Computed values

r2SCAN+rVV10 gives a neutral Te interstitial in Co2PtTe4 (Fd-3m) (28-atom cell, from the pure elements) a defect formation enthalpy ΔHf of 3.16 eV.